PBEsol run on BaMgAg, slab model of the (001) surface, about 9 Å thick (on the ordered crystal's own axes), with Eu for the outermost Ba finished: net spin moment = 1.19 μB per atom
HISS run on monoclinic FePt2Ni8 [C2/m, monoclinic] (remark: doubtful: the cells may be in different spin or electronic states, so their differences needn't come from the stated change) finished: net spin moment = 0.91 μB per atom
HSE06 run on trigonal Rh5Co [P-3m1, trigonal] finished: net spin moment = 0.60 μB per atom
HSE06 run on tetragonal W4Mn [I4/m, tetragonal] finished: net spin moment = 0.53 μB per atom
PBEsol run on PrAsTe [Pnma], (010) surface, 4.1 Å film finished: net spin moment = 0.67 μB per atom
HSE06 run on titanium orthosilicate, slab model of the (010) surface, about 9 Å thick (on the ordered crystal's own axes), with Se for the outermost O (remark: doubtful: the run may have ended in a false, metastable or unconverged electronic or spin state) finished: net spin moment = 0.07 μB per atom
PBEsol run on Mn2Ag2AlS6, slab model of the (010) surface, about 10 Å thick (on the ordered crystal's own axes), with Se for the outermost S finished: net spin moment = 0.45 μB per atom
PBEsol run on tetragonal CrRh3(100) slab [I4/mmm, tetragonal], 3.7 Å film finished: net spin moment = 0.17 μB per atom